Computed values

Q: What does PBEsol give for Nb (space group Fddd)?
A: The density of states within about 0.2 eV of the Fermi level is 1.088 states/eV per atom and the mean Fermi velocity is 5.769 10⁵ m/s.

Q: What does r²SCAN+D3(BJ) give for MgIn2S4 (space group I-4, tetragonal) (remark: doubtful)?
A: The hole mass (harmonic mean over directions) is 0.604 m_e.

Q: What does WC give for CoBiS (space group Pmn2_1, orthorhombic)?
A: The density of states within about 0.2 eV of the Fermi level is 0.398 states/eV per atom.

Q: What does PBEsol give for InGa3Al3Sb7 (space group R3m, rhombohedral) (remark: doubtful)?
A: The mean lattice thermal conductivity at 300 K is 11.97 W/(m K), the lattice thermal conductivity across the c axis at 300 K is 13.64 W/(m K) and the mean lattice thermal conductivity at 300 K with a single isotope of each element is 12.13 W/(m K).

Q: What does r²SCAN+SOC give for NbRh5 (space group Cmmm, orthorhombic) (biaxial ε∥ = +1.2%, (001) plane)?
A: The density of states within about 0.2 eV of the Fermi level is 0.788 states/eV per atom, the energy relative to the unstrained cell is 5.517 meV/atom and the mean in-plane stress, positive in tension is 4.912 GPa.

Q: What does SevenNet-0 (machine-learned potential) give for CdSnAsSb (space group Cc, monoclinic)?
A: The shear modulus (Hill average) is 9.45 GPa, the Young's modulus (Hill average) is 26.23 GPa, the Poisson's ratio (Hill average) is 0.388, the longitudinal speed of sound in a polycrystal is 3.082 km/s, the transverse speed of sound in a polycrystal is 1.317 km/s and the elastic Debye temperature is 138.7 K.

Task: estimate the MACE-MPA-0 (machine-learned potential) result for PdInAu2Sn2 (space group R3m, rhombohedral).
Answer: energy of formation -0.21 eV/atom

Q: What does AM05 give for TaNbZnNi (space group P4mm)?
A: The density of states within about 0.2 eV of the Fermi level is 0.844 states/eV per atom and the mean Fermi velocity is 3.367 10⁵ m/s.

Task: estimate the HSE06 result for Fe9Zn2Cd (space group Cmmm, orthorhombic).
Answer: density of states within about 0.4 eV of the Fermi level 0.413 states/eV per atom, spin polarisation near the Fermi level -49.98 % and largest spin moment on one atom 3.050 μB

Q: What does optB86b-vdW give for YCu5 (space group F-43m)?
A: The calculated band gap is 0.00 eV.

Q: What does SOGGA give for ordered W0.5Mo0.5Ru (space group P4/mmm, tetragonal)?
A: The density of states within about 0.2 eV of the Fermi level is 0.999 states/eV per atom, the mean Fermi velocity is 5.284 10⁵ m/s, the shear modulus (Hill average) is 135.3 GPa, the Young's modulus (Hill average) is 356.4 GPa, the elastic constant C11 is 558.9 GPa and the elastic constant C12 is 141.9 GPa.

Task: estimate the PET-OMAD-S (machine-learned potential) result for Ta2SiGe (space group P2/m).
Answer: volume 16.0 Å³/atom

Task: estimate the TASK result for Mg3BeP2O (space group P4/mmm).
Answer: calculated band gap 0.84 eV

Task: estimate the LDA result for Ru5Pt3 (space group P-6m2, hexagonal).
Answer: calculated band gap 0.00 eV

Task: estimate the WC result for SrCd2F6 (space group P-31m, trigonal).
Answer: calculated smallest direct gap 4.347 eV

Q: What does MACE-MPA-0 (machine-learned potential) give for BeMgZn2Te4 (space group P-42m)?
A: The volume is 29.1 Å³/atom.